{"compound": "HfZr4C4", "space_group": "C2/m", "method": "r²SCAN", "volume [Å³ per atom]": 14.4}
{"compound": "BaGa(BO₃)F₂", "space_group": "P6₃/m", "method": "HSE06", "lattice thermal conductivity in its best direction at 300 K by the Boltzmann equation in HSE06 [W/(m K)]": 1.62}
{"compound": "Sc5AsSe5", "space_group": "C2/m", "method": "r²SCAN", "width of the clear window above the lowest plasmon [eV]": 0.00, "width of the hyperbolic range of photon energy [eV]": 0.00, "chroma C*": 11, "lightness L*": 56, "redness a*": -2, "yellowness b*": -11}
{"compound": "Cs₂NaCrCl₆", "space_group": "Fm3̄m", "method": "HSE06", "computed least direct gap [eV]": 3.88, "density [g/cm³]": 3.27, "energy above competing phases [meV/atom]": 1}